rock-salt NaCl in Fm-3m
functional: vdW-DF2
bulk modulus K: 30 GPa
expt.: bulk modulus = 24.1 GPa

La2Y2Ge2O in I4/mmm, No. 139
functional: DFT-PBEsol
bulk modulus K: 81 GPa

MgRhCuZn in Pmmm, No. 47
functional: SevenNet-l3i5 (machine-learned potential)
bulk modulus K: 119 GPa

Sc8AsP3Te4 in R-3m
functional: PET-OMAD-S (machine-learned potential)
bulk modulus K: 84 GPa

Fe2Al3Sn in Fd-3m, No. 227
functional: DFT-PBEsol
bulk modulus K: 137 GPa

HfRuRhIn in P-43m
functional: MACE-MPA-0 (machine-learned potential)
bulk modulus K: 178 GPa

Hg3ZnSTe3 in R3m, No. 160
functional: PET-OMat-S (machine-learned potential)
bulk modulus K: 38 GPa

CuCrTe2 in R-3m, No. 166
functional: PET-OMat-S (machine-learned potential)
bulk modulus K: 49 GPa

In4P2AsSb in P3m1
functional: DFT-PBEsol
bulk modulus K: 55 GPa

KInBiH in P3m1
functional: r2SCAN+rVV10
bulk modulus K: 22 GPa

Mn5Co3PtNi in P4mm, No. 99
functional: MACE-MPA-0 (machine-learned potential)
bulk modulus K: 174 GPa

SnSi5 in Fmm2
functional: MACE-MPA-0 (machine-learned potential)
bulk modulus K: 65 GPa

Sr2AuGa in Amm2, No. 38
functional: DFT-r2SCAN
bulk modulus K: 35 GPa

BaHOBr in P63mc, No. 186
functional: DFT-r2SCAN
bulk modulus K: 31 GPa

Tl4WO5 in I4, No. 79
functional: DFT-PBEsol
bulk modulus K: 48 GPa

Y4ZrN5 in I4/m, No. 87
functional: PET-OMAD-S (machine-learned potential)
bulk modulus K: 193 GPa